formula; space group; system; theory; remark; result
ZrMnIr; Imma; biaxially strained by -0.75% in the (001) plane; r2SCAN; -; "D(E) averaged from about 0.2 eV below to about 0.2 eV above EF 0.816 states/eV per atom; maximum local spin moment 2.988 μB"
Cr4NiGaC2; P-6m2; -; r2SCAN; -; D(E) averaged from about 0.2 eV below to about 0.2 eV above EF 0.957 states/eV per atom
ordered Zr0.25Hf0.75N; Cmmm; fixed ZrTi3N4 cell; PBEsol; -; D(E) averaged from about 0.2 eV below to about 0.2 eV above EF 0.252 states/eV per atom
Nb4HgC2As; P-6m2; -; PBEsol; -; D(E) averaged from about 0.2 eV below to about 0.2 eV above EF 0.326 states/eV per atom
BaIrRhO6; P312; -; vdW-DF-C09; doubtful: the average over energy may be far from the value at the Fermi level itself, and can even change the other way; D(E) averaged from about 0.2 eV below to about 0.2 eV above EF 0.668 states/eV per atom
MgPdAu6; I4/mmm; -; LDA; -; D(E) averaged from about 0.2 eV below to about 0.2 eV above EF 0.309 states/eV per atom
Pd3Cu3Au2; Cmmm; biaxially strained by +2% in the (001) plane; PBEsol; -; "D(E) averaged from about 0.2 eV below to about 0.2 eV above EF 0.455 states/eV per atom; E(ε) − E(0) 4.764 meV per atom; half-trace of the in-plane stress tensor (compression negative) 2.396 GPa"
InGa3BAs5; R3m; -; r2SCAN; -; D(E) averaged from about 0.2 eV below to about 0.2 eV above EF 0.026 states/eV per atom
NiAuCu3In; P-6m2; -; WC; -; D(E) averaged from about 0.2 eV below to about 0.2 eV above EF 0.394 states/eV per atom
GeSn8C; Cm; -; PBEsol; -; D(E) averaged from about 0.2 eV below to about 0.2 eV above EF 0.142 states/eV per atom
Ti3Ir2PdGaAl2; Amm2; -; LDA; -; D(E) averaged from about 0.2 eV below to about 0.2 eV above EF 0.448 states/eV per atom
WRu8; I4/mmm; shear strain of +4.5% between the [001] and [110] directions; r2SCAN+D3(BJ)+SOC; -; D(E) averaged from about 0.2 eV below to about 0.2 eV above EF 1.054 states/eV per atom
Ti5MoRh4; P4/mmm; -; r2SCAN+rVV10; -; D(E) averaged from about 0.2 eV below to about 0.2 eV above EF 0.836 states/eV per atom
HfWCSi; R3m; -; r2SCAN; -; "D(E) averaged from about 0.2 eV below to about 0.2 eV above EF 0.249 states/eV per atom; ⟨vF⟩ 3.753 10⁵ m/s"
MoMn2Al5; I4/mmm; -4.5% uniaxial strain along [100], other dimensions held; HSE06; -; "D(E) averaged from about 0.2 eV below to about 0.2 eV above EF 0.297 states/eV per atom; spin polarization around the Fermi energy -10.34 %; maximum local spin moment 3.558 μB"
Hf2CSe; P6_3/mmc; -; HSE06; -; D(E) averaged from about 0.2 eV below to about 0.2 eV above EF 0.135 states/eV per atom
Ca3Au2AgTl3; P-62m; +3% biaxial strain in the (0001) plane, other dimensions held; r2SCAN; doubtful; "D(E) averaged from about 0.2 eV below to about 0.2 eV above EF 0.525 states/eV per atom; E(ε) − E(0) 16.22 meV per atom"
Y2Co5Sb2; P4/mmm; -; HSEsol; -; "D(E) averaged from about 0.2 eV below to about 0.2 eV above EF 0.281 states/eV per atom; spin polarization around the Fermi energy 13.13 %; maximum local spin moment 2.153 μB"
Ti3SiB; Cmcm; -; optB88-vdW; -; D(E) averaged from about 0.2 eV below to about 0.2 eV above EF 0.752 states/eV per atom
Ca3PdGa3Ge2; P-62m; biaxially strained by +1% in the (0001) plane; LAK; -; D(E) averaged from about 0.2 eV below to about 0.2 eV above EF 0.291 states/eV per atom
PdPbI6; R-3m; biaxially strained by +0.75% in the (0001) plane; r2SCAN; doubtful: the k-mesh, or the interpolation on it, may be too coarse; D(E) averaged from about 0.2 eV below to about 0.2 eV above EF 0.412 states/eV per atom
ordered PtS0.5Se0.5Te; R3m; -; LDA (VWN); -; D(E) averaged from about 0.2 eV below to about 0.2 eV above EF 0.542 states/eV per atom
Rh2AuGe; Fm-3m; fixed Rh2CuGe cell; vdW-DF3-opt2; -; "D(E) averaged from about 0.2 eV below to about 0.2 eV above EF 0.483 states/eV per atom; ⟨vF⟩ 4.309 10⁵ m/s; isotropic shear modulus μ (Hill approximation) 38.67 GPa; E_VRH 112.1 GPa; second-order elastic constant C11 420.3 GPa; second-order elastic constant C12 348.6 GPa"
anti-CdI2-type Ti2O; P-3m1; -0.5% strain applied along the [0001] axis; revTPSS; -; "D(E) averaged from about 0.2 eV below to about 0.2 eV above EF 0.343 states/eV per atom; ⟨vF⟩ 4.016 10⁵ m/s"